[r²SCAN] MnSc (P4/mmm, tetragonal) (remark: the magnetic order is undecided): largest local moment = 3.96 μ_B, magnetization = 0.00 T, Fermi-level spin polarization magnitude = 0.00 %, ferromagnetic stabilization energy relative to the lowest competing magnetic order = -3 meV per magnetic atom